Simulation summary

Q: What does SevenNet-0 (machine-learned potential) give for tetragonal Co2PtPd (#123)?
A: The elastic constant C44 is 83.29 GPa, the Poisson's ratio (Hill average) is 0.346, the longitudinal speed of sound in a polycrystal is 4.647 km/s, the transverse speed of sound in a polycrystal is 2.253 km/s and the elastic Debye temperature is 316.7 K.